Computed values

formula; symmetry; case; method; result
Nb2CAs MAX phase; -; -; r²SCAN; "modulus of rigidity (G) 130 GPa; tensile modulus 325 GPa"
CrNiRh; Amm2; no spin; r²SCAN; "density ρ 9.96 g/cm³; E_coh per atom 4.44 eV atom⁻¹; electronic DOS g(EF) 0.957 per eV per atom"
V3Cr2C2H4; I4/mmm; -; PBE; compression modulus 187 GPa
ordered BSe0.2S0.8; C2/m; -; r²SCAN; "density ρ 2.88 g/cm³; formation energy ΔEcp relative to the most competing phases 17 meV/atom; E_coh per atom 4.94 eV atom⁻¹"